r2SCAN on r2SCAN+rVV10 geometries run on β-Si3N4(0001) with 6.0 NH2 and 6.0 NH per nm², surface N atom (bonded to H and Si, and to Si of the adsorbate; accepting an H bond from N, donating an H bond to N; level with the adsorbate-free surface's top heavy atom) beside the adsorbed product of the step N-H* + Si(nPr)(OMe)3 → N-Si(nPr)(OMe)2* + MeOH, coverage 0.67 per nm² (remark: the product may have lower forms) finished: Bader charge of N (ground state) = -2.02 e, Bader charge of N (with the core hole, counting its charge) = -1.59 e
DFT (r2SCAN) run on wurtzite GaN (P63mc), S on N's site next to a vacancy of Ga, charge -2, atom: N with 3 Ga at 1.85 Å, 2.1 Å from the defect finished: Bader charge of N (ground state) = -1.58 e, change in the Bader charge of N (from the perfect crystal) = 0.03 e